First-principles data

[DFT (r2SCAN)] trigonal Zn2Au2AgCa in P-3m1: mean Bader charge (Ca) = 1.45 e, mean Bader charge (Ag) = -0.05 e, mean Bader charge (Au) = -1.03 e, mean Bader charge (Zn) = 0.33 e
[DFT (r2SCAN)] monoclinic Zn3PtNi in C2/c: mean Bader charge (Ni) = -0.09 e, mean Bader charge (Pt) = -1.03 e, mean Bader charge (Zn) = 0.37 e
[DFT (r2SCAN)] tetragonal CuEuSF in P4/nmm: mean Bader charge (Eu) = 1.59 e, mean Bader charge (Cu) = 0.41 e, mean Bader charge (S) = -1.16 e, mean Bader charge (F) = -0.84 e
[DFT (r2SCAN)] ErPdTl in P-62m: mean Bader charge (Er) = 1.62 e, mean Bader charge (Pd) = -1.10 e, mean Bader charge (Tl) = -0.52 e